Computed values

[OFR2] Cu2ScMg (space group No. 225), -1% biaxial strain in the (111) plane: average volume per atom = 15 Å³/atom
[HSE06] SnCdLi2Br6 (space group No. 146), +1.5% biaxial strain in the (10-10) plane: average volume per atom = 28 Å³/atom